Calculated properties

A dilute Ru solute in Ni3Sn4 (C2/m) was studied in r2SCAN meta-GGA (remark: it replaces Ni), where its ΔH_sol at saturation equals 0.46 eV and its volume change of the host lattice equals 5.5 Å³ per solute atom.

Sc2V2O7 (100) (P-1, triclinic) (O-terminated, with O and Sc beneath) was studied in r2SCAN+U, where its surface energy γ equals 1.11 J/m2.